Calculated properties

Q: What does r2SCAN+U give for IrFeY₂O₇ (Imma)?
A: The absolute value of the spin moment μS at the Fe site (SOC included) is 3.93 μ_B, the absolute value of the spin moment μS at the Ir site (SOC included) is 0.73 μ_B and the total spin magnetization with SOC is 3.12 μB per formula unit.

Task: estimate the r2SCAN+U+rVV10 result for SnCrRbCl₆ (P312).
Answer: absolute value of the spin moment μS at the Cr site (SOC included) 2.73 μ_B

Task: estimate the r2SCAN meta-GGA result for Sn₅Mn₂Yb₄ (C2/m).
Answer: absolute value of the spin moment μS at the Mn site (SOC included) 4.03 μ_B

Q: What does r2SCAN meta-GGA give for Fe₃Ta₂Y (P4/mmm)?
A: The absolute value of the spin moment μS at the Fe site (SOC included) is 1.51 μ_B and the total spin magnetization with SOC is 1.17 μB per formula unit.

Task: estimate the r2SCAN+rVV10 result for Rb2PaNpSe4 (P2/m).
Answer: absolute value of the spin moment μS at the Pa site (SOC included) 1.21 μ_B and absolute value of the spin moment μS at the Np site (SOC included) 3.67 μ_B

Task: estimate the r2SCAN+U result for TaZr₂MnO₈ (C2/m).
Answer: absolute value of the spin moment μS at the Mn site (SOC included) 3.41 μ_B and total spin magnetization with SOC 4.00 μB per formula unit

Task: estimate the r2SCAN+U result for sodium dineptunate (Na₂Np₂O₇) (P2₁/c).
Answer: absolute value of the spin moment μS at the Np site (SOC included) 0.79 μ_B

Q: What does r2SCAN+rVV10 give for NpAgNaCl₆ (P3̄1c)?
A: The absolute value of the spin moment μS at the Np site (SOC included) is 2.73 μ_B and the total spin magnetization with SOC is 2.87 μB per formula unit.

Task: estimate the r2SCAN+U result for PuPbF₆ (R3̄m).
Answer: absolute value of the spin moment μS at the Pu site (SOC included) 3.35 μ_B and total spin magnetization with SOC 3.84 μB per formula unit

Q: What does r2SCAN+rVV10 give for SnAg₂CeBr₈ (P2/m)?
A: The absolute value of the spin moment μS at the Ce site (SOC included) is 0.76 μ_B and the total spin magnetization with SOC is 0.73 μB per formula unit.

Q: What does r2SCAN meta-GGA give for Yb₄Ge₃O₉F₆ (Cmcm)?
A: The absolute value of the spin moment μS at the Yb site (SOC included) is 0.88 μ_B and the total spin magnetization with SOC is 3.67 μB per formula unit.

Task: estimate the r2SCAN+rVV10 result for NpInNaBr₆ (P3̄1c).
Answer: absolute value of the spin moment μS at the Np site (SOC included) 2.85 μ_B and total spin magnetization with SOC 2.88 μB per formula unit

Q: What does r2SCAN meta-GGA give for Np₂PH₂Se (P3̄m1)?
A: The absolute value of the spin moment μS at the Np site (SOC included) is 2.86 μ_B, the absolute value of the spin moment μS at the P site (SOC included) is 0.15 μ_B and the total spin magnetization with SOC is 6.72 μB per formula unit.

Task: estimate the r2SCAN+U result for Gd₂CuPo₂O₁₄S₂ (P1̄).
Answer: absolute value of the spin moment μS at the Gd site (SOC included) 6.82 μ_B and absolute value of the spin moment μS at the Cu site (SOC included) 0.70 μ_B

Q: What does r2SCAN meta-GGA give for Ir₄CaSr (F4̄3m)?
A: The absolute value of the spin moment μS at the Ir site (SOC included) is 0.13 μ_B and the total spin magnetization with SOC is 0.48 μB per formula unit.

Task: estimate the r2SCAN+rVV10 result for K3Bi3UTe8 (R-3m).
Answer: absolute value of the spin moment μS at the U site (SOC included) 1.97 μ_B

Task: estimate the r2SCAN+rVV10 result for Li3CeU3Se8 (R-3m).
Answer: absolute value of the spin moment μS at the Ce site (SOC included) 0.88 μ_B, absolute value of the spin moment μS at the U site (SOC included) 2.32 μ_B and total spin magnetization with SOC 8.64 μB per formula unit

Task: estimate the r2SCAN+rVV10 result for Ce2PbAt2 (P-3m1).
Answer: absolute value of the spin moment μS at the Ce site (SOC included) 1.06 μ_B

Task: estimate the r2SCAN+U result for LaMn₂CmO₆ (Pmc2₁).
Answer: absolute value of the spin moment μS at the Mn site (SOC included) 3.35 μ_B, abs(ms) on Cm (SOC) 6.22 μ_B and total spin magnetization with SOC 1.16 μB per formula unit

Q: What does r2SCAN meta-GGA give for Pt₃Pd₂V₃ (Immm)?
A: The absolute value of the spin moment μS at the V site (SOC included) is 1.64 μ_B.

Task: estimate the r2SCAN meta-GGA result for CrPt2 (I4/mmm).
Answer: absolute value of the spin moment μS at the Cr site (SOC included) 2.81 μ_B

Task: estimate the r2SCAN+rVV10 result for MnTlRbSe₂ (C2/m).
Answer: absolute value of the spin moment μS at the Mn site (SOC included) 4.17 μ_B

Task: estimate the r2SCAN+U result for FrNiO2 (C2/m).
Answer: absolute value of the spin moment μS at the Ni site (SOC included) 0.82 μ_B

Q: What does r2SCAN+rVV10 give for Np₂BaCs₂S₇ (I4/mmm)?
A: The absolute value of the spin moment μS at the Np site (SOC included) is 2.07 μ_B.

Task: estimate the r2SCAN meta-GGA result for InPt₁₂Mn₃ (P4/mmm).
Answer: absolute value of the spin moment μS at the Mn site (SOC included) 4.05 μ_B and total spin magnetization with SOC 13.39 μB per formula unit

Q: What does r2SCAN+rVV10 give for SnMnNa₂Se₄ (I4̄)?
A: The absolute value of the spin moment μS at the Mn site (SOC included) is 4.26 μ_B.

Q: What does r2SCAN meta-GGA give for Na2Ca2NpO6 (C2/m)?
A: The absolute value of the spin moment μS at the Np site (SOC included) is 0.94 μ_B and the total spin magnetization with SOC is 0.95 μB per formula unit.

Task: estimate the r2SCAN+U result for HfNiF₆ (R3̄).
Answer: absolute value of the spin moment μS at the Ni site (SOC included) 1.77 μ_B

Task: estimate the r2SCAN+U result for PuMn₂Sr₃O₉ (C2/m).
Answer: absolute value of the spin moment μS at the Mn site (SOC included) 2.96 μ_B and absolute value of the spin moment μS at the Pu site (SOC included) 2.58 μ_B

Task: estimate the r2SCAN meta-GGA result for PtCo₂Fe (I4/mmm).
Answer: absolute value of the spin moment μS at the Fe site (SOC included) 3.07 μ_B, absolute value of the spin moment μS at the Co site (SOC included) 2.04 μ_B, absolute value of the spin moment μS at the Pt site (SOC included) 0.42 μ_B and total spin magnetization with SOC 7.21 μB per formula unit

Task: estimate the r2SCAN meta-GGA result for Hf2TiAl (P4/mmm).
Answer: absolute value of the spin moment μS at the Ti site (SOC included) 0.59 μ_B

Q: What does r2SCAN meta-GGA give for Pd5Pt2Au2 (P-1)?
A: The absolute value of the spin moment μS at the Pd site (SOC included) is 0.00 μ_B, the absolute value of the spin moment μS at the Pt site (SOC included) is 0.00 μ_B and the total spin magnetization with SOC is 0.00 μB per formula unit.